DFT results

crystal; space group; theory; remark; total magnetic moment per atom [μB per atom]
LiCoFeO4; Cm; r2SCAN; the magnetic order is undecided; 0.00
Cu2Al3AsSe4; P-4m2; r2SCAN; -; 0.00